First-principles data

## tetragonal Sc4CS3 (space group I4/mmm), Se_S (site 2 of 2), 1 in 12
DFT (LDA) results
remark: doubtful: it includes the strain energy of another functional's geometry
substitution energy: 1.22 eV

## hexagonal LaIrZn (space group P-6m2), (11-20) face, 10.8 Å film
DFT (LDA) results
density of states within about 0.2 eV of the Fermi level: 0.487 states/eV per atom

## rhombohedral Mg4PtSi2 (space group R-3m), Al_Pt, 1 in 4
DFT-r2SCAN results
density of states within about 0.4 eV of the Fermi level: 0.275 states/eV per atom

## tetragonal Pt9Zn2Sn (space group P4/mmm), V_Pt^0 (site 4 of 4), 24-atom cell
r2SCAN+SOC results
density of states within about 0.4 eV of the Fermi level: 0.668 states/eV per atom

## trigonal Nb6CN2 (space group P-31m), (10-10) face, 9.2 Å film
DFT-r2SCAN results
work function: 3.54 eV

## BaMnFeP2, (100)-oriented film, about 8 Å thick, with Co for the outermost Mn
PBEsol+DMFT results
largest lasting moment of a d shell in the paramagnet: 1.780 μB
largest instantaneous moment of a d shell: 2.264 μB

## wurtzite-derived Mg2PN3, Au_P, 25% Au
rSCAN results
net spin moment of the cell: 2 μB
largest spin moment on one atom: 0.476 μB

## cubic Cr4SnS8 (space group F-43m), (001) face, 5.0 Å film
DFT-r2SCAN results
net magnetic moment: 0.92 μB per atom